Simulation summary

zinc-blende CdTe (F-43m), vacancy of Te next to interstitial H, charge -1, C2v symmetry, local vibrational mode: the 3rd highest of 3, a bend or wag of H across its bonds to Cd and Cd by RPBE at r²SCAN's lattice (remark: the cell may be too small) -> vibrational wavenumber in the harmonic approximation using a cell with 64 sites and a single k point 433 cm^-1
reaction Ir(MeCp)(cod)* → Ir(cyclo[C(CH2)CHCHCHCH])(cod)* + H* on Ir(211), cod: 1,5-cyclooctadiene by harmonic transition-state theory on r²SCAN+rVV10//rev-vdW-DF2 (remark: the same calculation in rev-vdW-DF2 missed its lab check on barriers; an adsorbate's ring lies on the surface, and has nearly left its metal) -> decadic logarithm of the forward rate coefficient in s⁻¹ at 200 °C 9.3, decadic logarithm of the forward rate coefficient in s⁻¹ at 300 °C 9.9, decadic logarithm of the forward rate coefficient in s⁻¹ at 400 °C 10.4, 300 °C reverse rate constant per site at unit coverages, log10(k/s⁻¹) -1.2
zinc-blende gallium(III) phosphide, Cd_Ga-Zn_Ga associate, charge -1, spin 1/2, about Cs symmetry, nucleus: P with 3 Ga at 2.34 to 2.36 Å and 1 Zn at 2.39 Å, 3.69 Å from the atom with the most spin by DD-PBE0 on HSE06 geometries -> spin density integrated over the atom's Voronoi cell 0.108 electrons
rutile germanium oxide, Ir_Ge defect, charge +1, spin 1, about D2h symmetry, nucleus: Ir with 6 O at 1.92 to 1.93 Å, part of the defect and with the most spin by DFT-HSE06 (remark: transition-metal guests' couplings missed their lab check; the orbital term is left out, and may be large; the isotropic part lacks core polarization; in a test radical the isotropic part was over 25% off the all-electron value) -> anisotropic ¹⁹³Ir hyperfine constant b (A∥ = a + 2b) 10.5 MHz
hexagonal gallium(III) nitride, Be_Ga defect, charge 0, spin 1/2, about C3v symmetry, nucleus: Ga with 4 N at 1.95 Å, 2.98 Å from the atom with the most spin by DFT-HSE06 -> ⁶⁹Ga quadrupolar coupling constant CQ 1.24 MHz, η_EFG 0.00, spin density integrated over the atom's Voronoi cell -0.003 electrons, Np↑ − Np↓ in the atom's PAW sphere -0.002 electrons, d-orbital spin population in the atom's PAW sphere -0.001 electrons
2H-WSe2 (P63/mmc), Zr on W's site, with the pure elements as reservoirs by DFT-HSE06 (remark: a hybrid suits this metal reservoir poorly; not checked against measurements) -> E_form at the VBM (q = -2) -0.18 eV
EtSH adsorbed on Si(100)-(2×1), with one Br on each dimer atom, molecular adsorption, coverage 0.85 nm⁻² by r²SCAN+rVV10 -> shortest non-bonded adsorbate H to surface Br distance 2.89 Å
single Hf-for-Si substitution 0.7 Å under the mixed Si–Ti termination of TiSi(210), b < c < a setting by r²SCAN+rVV10 on rescaled rev-vdW-DF2 geometries (remark: the same calculation in rev-vdW-DF2 missed its lab check on pure metals) -> formation energy of substitutional Hf on the Si site (referenced to the elemental solids) 3.08 eV, energy of the impurity at this site relative to the same kind of site 5.0 Å deep (negative means more stable here) -0.61 eV
reaction Ta(NH2)Cp(CO)2* → TaCp(NH)(CO)2* + H* on N-terminated ε-TaN(10-11) by optB88-vdW//rev-vdW-DF2 (remark: the same calculation in rev-vdW-DF2 missed its lab check) -> forward barrier Ea,fwd, referenced to the adsorbed reactant 0.45 eV
Ge–O bond cleavage by HF in the germanium silicate cluster model GeF3-OSi(OH)3 in aqueous solution, 3 additional explicit H₂O, etchant at 1 mol L⁻¹, associative reaction path by r²SCAN-D4/SMD//B3LYP-D4 (remark: this method missed its lab check; in ωB97M-V/SMD it lies below a neighboring minimum, so is no barrier from that side) -> free energy of the H-transfer transition state TS3 relative to the isolated reactants at 25 °C -65.7 kJ mol⁻¹
reaction Al(CH3CH(CH2)CH3)3* → Al(CH3CH(CH2)CH3)2* + CH3CH(CH2)CH3* on Al/Ni-terminated NiAl(110) precovered with 1.8 dmap per nm², 1.64 nm² cell, dmap: 1-dimethylamino-2-propoxide by r²SCAN+rVV10//rev-vdW-DF2 (remark: the same calculation in rev-vdW-DF2 missed its lab check on clean surfaces' barriers; the layer rearranges into a higher form than its reference, and a lower one may exist; the search may have missed a lower arrangement of the layer) -> forward barrier Ea,fwd, referenced to the adsorbed reactant 0.48 eV
C-type yttrium(III) oxide, Ge_Y-V_O associate, charge -1, on the Y site with 6 O at 2.25 to 2.33 Å, atom: O with 1 Ge at 1.91 Å and 3 Y at 2.32 to 2.36 Å, 1.9 Å from the defect by HSE06 ΔSCF on r²SCAN geometries (remark: such values missed their lab check) -> ΔBE(O 1s) vs. defect-free bulk 0.18 eV